Computed values

Compound; Symmetry; experiment; Method; Result
Sr2AcPaP4; P2/m; -; r2SCAN+rVV10; "average Bader charge of Sr 1.44 e; average Bader charge of Ac 1.84 e; average Bader charge of Pa 2.03 e; average Bader charge of P -1.69 e"
VCu2KBr8; P-1, #2; -; r2SCAN+rVV10; "m_h at 6° to [100] 4.9 m0; hole band mass in a direction inclined at 17° to [001] 7.8 m0; hole effective mass at 17° from the normal to the ac plane 15 m0"
USb; Pm-3m; USb (rock-salt, Fm-3m): ordered moment 2.82 μB (for U, neutron scattering); r2SCAN+rVV10; "m(U) 2.69 μB; m(Sb) -0.23 μB"
Al5InSrBa4; P-6m2, #187; -; r2SCAN; "unscreened free-electron (Drude) plasma energy 2.40 eV; lowest plasmon excitation energy 10.05 eV; localised surface plasmon Q factor (−ε_1/ε_2) for 633 nm light 0.02; solar absorptivity of the opaque material 47 %; daylight transmission at 10 nm thickness 31 %; width of the energy range where the principal components of Re ε differ in sign 0.00 eV"